Computed values

Within PET-OMat-S (machine-learned potential), B2GaInN4 (space group I-42m) ((110)-plane biaxial strain: -0.8%) is found to have an orientation-averaged phonon thermal conductivity at 300 K of 26.71 W/m-K and a mean κ_lat of the monoisotopic crystal at T = 300 K of 27.18 W/m-K.
InNa2NbO4 (space group I-42m) was studied in DFT (LDA), where its orientationally averaged electronic relative permittivity ε_r,∞ equals 4.277, its n_∞ (orientational average) equals 2.068 and its refractive index difference n_e − n_o equals -0.062.
Sr2BiSbO6 (space group R-3) was studied in SevenNet-0 (machine-learned potential), where its Debye temperature Θ_D from the average sound velocity equals 353.4 K.
Within DFT-HSE06, Al5As6In (space group P3m1) is found to have a volume per atom of 24 Å³ per atom.
AsSbTe3 (space group C2/m) was studied in rVV10, where its computed bandgap energy equals 0.2 eV.
CdLiPTe4 (space group I-4) was studied in optB88-vdW, where its C13 equals 17.90 GPa, its C33 equals 26.21 GPa, its C44 equals 11.88 GPa, its isotropic Poisson ratio (VRH) equals 0.319, its longitudinal wave velocity of the polycrystalline aggregate equals 2.647 km s⁻¹ and its polycrystalline shear wave velocity equals 1.365 km s⁻¹.
Within DFT-PBEsol, CuPt (space group R-3m) is found to have a lowest optical-branch frequency at the BZ center (negative for an imaginary mode) of 53.08 1/cm.
Within DFT-PBEsol, AuTa (space group P4/nmm) ((4+4) SL) is found to have a volume per atom of 17 Å³ per atom.
Ni4SnY (space group Cmmm) was studied in HSE12, where its volume per atom equals 15 Å³ per atom.
Within MACE-MPA-0 (machine-learned potential), BaSrCa2As2O (space group I4mm) is found to have a lowest optical-branch frequency at the BZ center (negative for an imaginary mode) of 67.43 1/cm.
AuNi5Pd2 (space group Cmmm) was studied in DFT-PBEsol, where its density of states N(E) averaged over approximately E_F ± 0.4 eV equals 1.473 states/eV per atom, its spin polarization around the Fermi energy equals -61.02 %, its shear modulus (VRH average) equals 77.30 GPa, its Hill-averaged Young's modulus equals 206.3 GPa, its max. Γ phonon freq. (computed cell) equals 277.0 1/cm and its maximum site-projected spin moment equals 0.772 μB.
BaGa3Pt (space group I4mm) was studied in DFT-PBEsol, where its volume per atom equals 21 Å³ per atom.